Simulation summary

When PdSi₂ in Fm3̄m (keeping the NiSi₂ lattice) is calculated with DFT (LDA), the electronic DOS in a window of about ±0.2 eV centered on the Fermi energy is 0.286 states/eV per atom and the average band velocity magnitude at EF is 5.766 10⁵ m/s. When Tl₂VF₄ in I4/mmm is calculated with LDA+SOC, the electronic DOS in a window of about ±0.2 eV centered on the Fermi energy is 0.575 states/eV per atom, the highest spin moment of any atom is 2.287 μ_B and the largest single-atom μ_orb (magnitude) is 0.049 μ_B. When Co₂IrTi in P4/mmm is calculated with rMS-RPBEl, the electronic DOS in a window of about ±0.2 eV centered on the Fermi energy is 0.881 states/eV per atom and the average band velocity magnitude at EF is 3.307 10⁵ m/s. We ran DFT-r2SCAN on PdRuTi₄ in P4/mmm and found that its electronic DOS in a window of about ±0.2 eV centered on the Fermi energy is 0.660 states/eV per atom, its direction-averaged Drude plasma frequency is 3.888 eV, its in-plane Drude plasma frequency is 4.181 eV, its intraband plasma energy for polarisation parallel to the c axis is 3.221 eV, its bulk resistivity × MFP, directional mean is 12.58 10⁻¹⁶ Ω m² and its resistivity–mean free path product in the basal plane is 11.12 10⁻¹⁶ Ω m². When HfTiMnNi in P4mm (on the lattice of HfTiMnRh) is calculated with DFT-r2SCAN, the electronic DOS in a window of about ±0.2 eV centered on the Fermi energy is 0.667 states/eV per atom and the average band velocity magnitude at EF is 3.508 10⁵ m/s. When In₂Pt₃W in P4/mmm is calculated with LAK, the electronic DOS in a window of about ±0.2 eV centered on the Fermi energy is 0.530 states/eV per atom. We ran optB86b-vdW on FeCo3Ni2 in P2/m and found that its electronic DOS in a window of about ±0.2 eV centered on the Fermi energy is 1.080 states/eV per atom, its electron spin polarization in an energy window around EF is -68.53 % and its highest spin moment of any atom is 2.421 μ_B. When MnNi3Ga2 in P-3m1 (-0.75% biaxial strain in the (0001) plane) is calculated with DFT-PBEsol, the electronic DOS in a window of about ±0.2 eV centered on the Fermi energy is 0.585 states/eV per atom, the electron spin polarization in an energy window around EF is -25.54 %, the highest spin moment of any atom is 3.238 μ_B, the total energy per atom referenced to zero strain is 1.584 meV per atom and the average in-plane stress (tensile positive) is -2.929 GPa.